DFT results

| Compound | Space group | System | Functional | Result |
|---|---|---|---|---|
| YNi2SbO6 | R3 | at 600 K | r²SCAN+U | median mean free path of heat-carrying phonons 31 nm; thermal-conductivity-weighted median phonon group velocity 3.3 km s⁻¹; median phonon scattering time for heat-carrying modes 7.4 ps |
| WBi$_6$O$_{12}$ | R-3 | - | r²SCAN+rVV10 and r²SCAN | frequency of the strongest Raman-active phonon 146 cm⁻¹; area fraction of the most intense Raman line in per cent 21; scattering efficiency of the strongest Raman line 1200 ×10⁻⁹ per cm per sr; sum of the scattering efficiencies of all Raman lines 6000 ×10⁻⁹ per cm per sr; mean optical dielectric constant 6.19 |